{"formula": "SrCo₃Ga₂", "sg": "P6/mmm", "xc": "r2SCAN meta-GGA", "ρλ along the worst axis [×10⁻¹⁶ Ω m²]": 18.1, "current spin polarization [%]": 71}
{"formula": "Pd₂RhTe₆", "sg": "P3̄1m", "xc": "r²SCAN+rVV10", "Pd 4d orbital occupancy per atom": 9.1, "centre of gravity of the occupied Pd 4d states with respect to the Fermi energy [eV]": -3.77, "Rh 4d orbital occupancy per atom": 8.3, "centre of gravity of the occupied Rh 4d states with respect to the Fermi energy [eV]": -2.81, "Te 5s orbital occupancy per atom": 1.9, "centre of gravity of the occupied Te 5s states with respect to the Fermi energy [eV]": -11.63}